First-principles data

(100)-oriented BaZnTiSe4 surface (space group P4/nbm, #125), 4.1 Å slab; HSE06; ionization energy 6.06 eV
(11-20)-oriented BaTiSe3 surface (space group P3m1, #156), 4.5 Å slab; HSE06; ionization energy 5.58 eV
(11-20)-oriented Zn2STe surface (space group R3m, #160), 8.1 Å slab; PBEsol; ionization energy 5.49 eV
InAl2P2As, (100)-cut slab, ~8 Å thick, indexed on the ordered crystal's axes; PBEsol; ionization energy 5.41 eV
(100)-oriented Cd3Zn3S4Se2 surface (space group C2, #5), 18.1 Å slab; LDA; ionization energy 5.90 eV
(001)-oriented CsI4 surface (space group P21/c, #14), 5.1 Å slab; r2SCAN; ionization energy 5.97 eV
(010)-oriented SrAu2SnSe4 surface (space group I222, #23), 7.9 Å slab; r2SCAN; ionization energy 5.79 eV
SrCuCo2F8 (space group Cmmm), (010) surface, 3.6 Å film; HISS; ionization energy 7.37 eV
Rb2HfF6 (space group P-3m1), (11-20) surface, 9.1 Å film; N12-SX; ionization energy 9.74 eV
(100)-oriented Rb2MgCl2Br2 surface (space group I4/mmm, #139), 7.5 Å slab; vdW-DF-cx; ionization energy 5.19 eV
(100)-oriented Rb2N3I surface (space group P4/mbm, #127), 9.3 Å slab; r2SCAN; ionization energy 5.45 eV
(100)-oriented BaVAs2O8 surface (space group C2/m, #12), 8.2 Å slab; vdW-DF2; ionization energy 6.88 eV
Hf2PtSe3Te3 (space group Cm, #8), 2D form, 1L nanosheet; rVV10; ionization energy 5.04 eV
(100)-oriented Rb2MgClBr3 surface (space group Immm, #71), 7.5 Å slab; HSE06; ionization energy 6.19 eV
(110)-oriented CsRbTe3 surface (space group Cmc21, #36), 13.7 Å slab; r2SCAN; ionization energy 4.03 eV
(101)-oriented BaSr2Sc2O6 surface (space group I4/mmm, #139), 8.0 Å slab; SCAN+rVV10; ionization energy 4.68 eV
CdNiF4 (space group Cmmm), (010) surface, 10.4 Å film; r2SCAN+rVV10; ionization energy 6.96 eV
(010)-oriented ScTaO4 surface (space group Pmn21, #31), 12.6 Å slab; HSE06; ionization energy 8.06 eV
(11-20)-oriented Li2PbF6 surface (space group P-31m, #162), 5.0 Å slab; HSE06; ionization energy 10.31 eV
NaTaOCl4, 2D form; HSEsol; ionization energy 8.85 eV
(010)-oriented CaAg2ZnF8 surface (space group C2/m, #12), 6.9 Å slab; r2SCAN+D3(BJ); ionization energy 7.95 eV
ZnMoF6, sheet; PBEsol; ionization energy 5.85 eV
TaGaOCl4 (space group C2, #5), 2D form, 1L nanosheet; HSE06; ionization energy 7.48 eV
(11-20)-oriented KAsF6 surface (space group R-3m, #166), 15.0 Å slab; mTASK; ionization energy 10.04 eV